Simulation summary

(11-20)-oriented Ti2Ta2In surface in R-3m by DFT (r2SCAN) -> surface energy σ 1.99 J m⁻²
(21-30)-oriented Hf2CoAl3 surface in P6_3/mmc by DFT (r2SCAN) -> surface energy σ 2.06 J m⁻²
(110)-oriented Al2CTe surface in I-42d by r2SCAN+rVV10 -> surface energy σ 1.31 J m⁻²
(11-20)-oriented 15R-zinc sulphide surface by DFT (r2SCAN) -> surface energy σ 0.51 J m⁻²
(10-1)-oriented Y6GaTe3S2 surface in C2/m by r2SCAN+rVV10 -> surface energy σ 0.76 J m⁻²
(11-20)-oriented BaGaGe surface in P6_3/mmc by DFT (r2SCAN) -> surface energy σ 0.69 J m⁻²
Ho3AlC3 in Pmma, (210) surface by r2SCAN+rVV10 -> surface energy σ 1.32 J m⁻²
(010)-oriented double perovskite La2MnTiO6 surface by DFT (r2SCAN) -> surface energy σ 1.08 J m⁻²